Crystal	Symmetry	Method	Remark	Result
W3V2N5	P-6m2, No. 187	optB88-vdW	doubtful: it includes the strain energy of another functional's geometry	formation energy -0.8 eV/atom
Ti3NbNi2	Fmm2	r2SCAN	-	lowest optical phonon at the zone centre (negative if imaginary) 137.2 cm⁻¹
SrAlSn3	I4mm	r2SCAN	-	volume 29 Å³/atom
Cd6S5Se	P31m, No. 157	PBEsol	-	lowest optical phonon at the zone centre (negative if imaginary) 39.98 cm⁻¹
Al2Au2VNb	C2/m, No. 12	BEEF-vdW	-	volume 17 Å³/atom
Au2SrO2	I4_1/amd, No. 141	r²SCAN+D4	without LO-TO splitting	highest zone-center phonon frequency 555 cm-1
SnZnZr4	I422, No. 97	rev-vdW-DF2	doubtful: it includes the strain energy of another functional's geometry	formation energy -0.3 eV/atom
Cu4InLi	F-43m, No. 216	PBEsol	-	lowest optical phonon at the zone centre (negative if imaginary) 86.55 cm⁻¹
AuYO2	R-3m, No. 166	EV93	-	mean electron effective mass 0.45 m_e
HgSrO2	P6_3/mmc, No. 194	r2SCAN	without LO-TO splitting	highest zone-center phonon frequency 723 cm-1
Pb2MgSSe2	P-3m1, No. 164	PET-OMAD-S (machine-learned potential)	-	formation energy -0.8 eV/atom
LiScSe2	R-3m	LDA	-	hole mass (harmonic mean over directions) 0.373 m_e
Re8Mo	I4/mmm, No. 139	vdW-DF3-opt2	-	density of states within about 0.2 eV of the Fermi level 1.041 states/eV per atom
IrAl7	Cmmm	LDA	-	volume 15 Å³/atom
AgAl3P2Se2	P-4m2	PET-OMAD-S (machine-learned potential)	-	lowest optical phonon at the zone centre (negative if imaginary) 45.61 cm⁻¹; mean lattice thermal conductivity at 300 K 3.004 W/(m K); lattice thermal conductivity across the c axis at 300 K 4.039 W/(m K); lattice thermal conductivity along the c axis at 300 K 0.933 W/(m K); mean lattice thermal conductivity at 300 K with a single isotope of each element 3.033 W/(m K)
WMo3N2	Pmm2, No. 25	r2SCAN	-	longest distance from N to its first shell of neighbours 2.237 Å